* β-Nb2C: MS-PBEl density of states within about 0.4 eV of the Fermi level 0.460 states/eV per atom
* Ti2CO (space group I41/amd, no. 141), N incorporated on the C sublattice, 1 in 8: r2SCAN density of states within about 0.4 eV of the Fermi level 0.378 states/eV per atom
* Au5Ag4In3 (space group Cm, no. 8), neutral In vacancy defect (next to 3 Ag, 3 Au and 6 In), 36-atom cell: PBEsol (remark: doubtful: a label or description may not fit the structure that was computed) density of states within about 0.4 eV of the Fermi level 0.278 states/eV per atom
* Mg3Y3Ir2Zn (space group P31m, no. 157), Zr incorporated on the Y sublattice, 1 in 9: LDA density of states within about 0.4 eV of the Fermi level 0.664 states/eV per atom
* Sr5Pb3F (space group Fmmm, no. 69), In incorporated on the Pb sublattice (9-fold site), 1 in 12: optB88-vdW density of states within about 0.4 eV of the Fermi level 0.595 states/eV per atom
* NiAl12 (space group Im-3, no. 204): HSE06 density of states within about 0.4 eV of the Fermi level 0.334 states/eV per atom
* CoNiGe (space group Pmc21): HISS density of states within about 0.4 eV of the Fermi level 0.382 states/eV per atom
* Pd2In3 (space group P-3m1, no. 164): r2SCAN (remark: doubtful) density of states within about 0.4 eV of the Fermi level 0.302 states/eV per atom
* BaSr2Ru3O9 (space group R3m, no. 160): PBEsol density of states within about 0.4 eV of the Fermi level 0.585 states/eV per atom
* Hf4CN (space group Cmmm, no. 65): mBEEF density of states within about 0.4 eV of the Fermi level 0.472 states/eV per atom
* Hf2NiCu3Al2 (space group P3m1, no. 156), Sc incorporated on the Hf sublattice (14-fold site), 1 in 8: r²SCAN+SOC density of states within about 0.4 eV of the Fermi level 0.410 states/eV per atom
* V9W4 (space group R-3m), neutral W vacancy (15-fold site), 52-atom cell: HSE06 density of states within about 0.4 eV of the Fermi level 0.566 states/eV per atom
* Mg5Ni (space group P-62m, no. 189): MN12-L density of states within about 0.4 eV of the Fermi level 0.435 states/eV per atom
* W5Ta4 (space group I4/mmm, no. 139): r2SCAN density of states within about 0.4 eV of the Fermi level 0.636 states/eV per atom
* MgV2Ga4 (space group I4/mmm), neutral Ga vacancy, 28-atom cell: PBEsol density of states within about 0.4 eV of the Fermi level 0.641 states/eV per atom
* full-Heusler MnNi2Sb: r2SCAN density of states within about 0.4 eV of the Fermi level 0.477 states/eV per atom, spin polarisation near the Fermi level -12.86 %, largest spin moment on one atom 3.850 μB
* Sc2SiTe (space group R-3m, no. 166): optB88-vdW density of states within about 0.4 eV of the Fermi level 0.248 states/eV per atom
* Mg3Y3Zn2Al (space group P31m, no. 157): MS0 density of states within about 0.4 eV of the Fermi level 0.608 states/eV per atom
* Si5C7 (space group Pmm2, no. 25), neutral Si antisite on the C site (site 6 of 7), 48-atom cell: LDA density of states within about 0.4 eV of the Fermi level 0.110 states/eV per atom
* HfAuAg (space group I4mm), neutral C interstitial, 27-atom cell: vdW-DF3-opt2 density of states within about 0.4 eV of the Fermi level 0.451 states/eV per atom
* NbWMo2Te8 (space group P-6m2, no. 187), As incorporated on the Te sublattice (site 4 of 4), 1 in 32: HSE06 (remark: doubtful: the cells may differ in a second way, such as a distortion that only some of them made, so their differences needn't come from the stated change) density of states within about 0.4 eV of the Fermi level 0.287 states/eV per atom
* 1T-SiTe2 (space group P-3m1), Bi substituting for Te, 1 in 36: rVV10 (remark: doubtful) density of states within about 0.4 eV of the Fermi level 0.520 states/eV per atom
* Cr3WMo2C6 (space group P3m1), Mn substituting for Cr (site 2 of 3), 8.33% Mn: TM density of states within about 0.4 eV of the Fermi level 0.287 states/eV per atom
* HfTi2NbN4 (space group P4mm), Fe substituting for Ti (site 1 of 2), 1 in 8: PBEsol density of states within about 0.4 eV of the Fermi level 0.412 states/eV per atom, spin polarisation near the Fermi level -5.86 %, net spin moment of the cell 3.206 μB, largest spin moment on one atom 2.910 μB